Simulation summary

Compound  Symmetry  Case  Theory  Calculated bandgap [eV]  observed
Br2InP2V  P-6m2, hexagonal  uniaxial [1-100] strain of -3%  PBE  0.00  -
AuSn2  Fm-3m, cubic  in the PtSn2 lattice  rSCAN  0.00  unstrained AuSn2 (Pbca): band gap 0 eV (a metal, no gap)
BaO3Ti  Amm2, orthorhombic  -  PBEsol0  4.27  BaO3Ti (P4mm): band gap 3.05 eV (approximate value)
ordered TiSn0.5Ge0.5O4  Cmm2, orthorhombic  in the Si2SnGeO8 lattice  PBEsol  1.86  -